{"formula": "corundum (Al2O3)", "case": "Sn_Al center, overall spin moment 0 μB when the defect charge is +1, 1 μB when it is 0", "xc": "HISS + one-dimensional multiphonon theory with HSE06 coupling", "remark": "one charge is never the lowest (negative U); from an extrapolated curve; near or past the s-wave limit, so it only shows fast capture; such values missed their lab check badly, and real capture can be far faster", "direct multiphonon capture cross-section at 300 K (electron capture at charge +1) [cm²]": 5e-13}